At the r2SCAN level, an antimony-on-gallium substitution in beta-Ga2O3 in C2/m (octahedral Ga site, +2 charge state) shows a Sb displacement from the ideal lattice site of 0.04 Å.